Computed values

CuCeOTe (P4/nmm)
functional: HSE06
largest on-site spin moment: 0.964 μB

AuAgCu2 (P4/mmm), neutral Au vacancy, 32-atom cell, from the pure elements
functional: PET-OMAD-S (machine-learned potential)
E_form: 1.56 eV

Al2In6P7Sb (R3m), Sb_In^{×} (site 4 of 6), 48-atom cell, from the pure elements
functional: HSE06
remark: doubtful: it includes the strain energy of another functional's geometry
E_form: 1.49 eV

SnFeLa2O6 (R-3)
functional: r2SCAN+rVV10
remark: not the ground state
largest on-site spin moment: 3.549 μB

(100)-oriented Hg2BeTe3 surface (Cmc21), 19.6 Å film
functional: r2SCAN+rVV10
ionisation energy: 5.17 eV

Al3NiPtCoZr3 (P3)
functional: TM
near-Fermi-level density of states (DOS, window half-width ≈ 0.4 eV): 0.484 states/eV per atom

(110)-oriented AlCoTaLi surface (F-43m), 16.6 Å film
functional: r²SCAN
theoretical band gap: 0.00 eV

Al4PtRu (R-3m)
functional: mBEEF
near-Fermi-level density of states (DOS, window half-width ≈ 0.4 eV): 0.432 states/eV per atom

Al2AuZr2 (P4/mbm)
functional: N12
near-Fermi-level density of states (DOS, window half-width ≈ 0.4 eV): 0.443 states/eV per atom

CuZrGe (Pnma), Sc_Zr, 1 in 8
functional: vdW-DF2
near-Fermi-level density of states (DOS, window half-width ≈ 0.4 eV): 0.451 states/eV per atom

IrCo3Ta4Ge4 (R3m)
functional: MACE-MPA-0 (machine-learned potential)
bulk modulus B: 151 GPa

(100)-oriented MgRa2F6 surface (I4/mmm), 8.2 Å film
functional: r²SCAN
ionisation energy: 7.42 eV

Bi2ZnRa2 (C2/c), V_Ra^{×}, 30-atom cell, from the pure elements
functional: r²SCAN
E_form: 3.53 eV

CrB-type YGe
functional: HSE06
near-Fermi-level density of states (DOS, window half-width ≈ 0.2 eV): 0.384 states/eV per atom
average vF: 6.052 10⁵ m/s

MgZn2S2Te (Imm2), (100) surface, 10.0 Å film
functional: HSE06
electron affinity (EA): 3.16 eV

SrRbSb (P4/nmm)
functional: LAK
electron effective mass: 0.26 m0

CuSc2Si3 (Fmmm), Pt_Cu, 1 in 6
functional: r2SCAN+SOC
near-Fermi-level density of states (DOS, window half-width ≈ 0.4 eV): 0.347 states/eV per atom

fergusonite yttrium niobate
functional: HSE06
theoretical largest gap near EF: 5.216 eV
theoretical electronic gap between occupied and empty levels: 5.216 eV
expt.: optical gap = 4.3 eV (luminescence excitation spectrum)

cubic strontium ferrate(IV), Rh_Fe, 12.5% Rh
functional: PBEsol
cell length a: 3.798 Å
mean dopant–neighbour distance over the 6 closest atoms: 1.971 Å
relative change in volume per atom: 0.903 %

Cu3RhMg4 (P4/mmm), Au_Rh, 1 in 4
functional: HSE06
substitutional energy: 0.10 eV

hexagonal SnTi3, Pt_Sn, 8.33% Pt
functional: r2SCAN+SOC
remark: doubtful: the average over energy may be far from the value at the Fermi level itself, and can even change the other way
near-Fermi-level density of states (DOS, window half-width ≈ 0.4 eV): 1.098 states/eV per atom

Fe4TaHf (F-43m), Ta_Fe^{×}, 24-atom cell, from the pure elements
functional: r²SCAN
E_form: 0.80 eV

(100)-oriented In2Nb5 surface (C2/m), 14.9 Å film
functional: PET-OMAD-S (machine-learned potential)
surface energy γ: 2.04 J m-2

(010)-oriented CdMg2O3 surface (Cc), 15.1 Å film
functional: HSE06
surface energy γ: 1.13 J m-2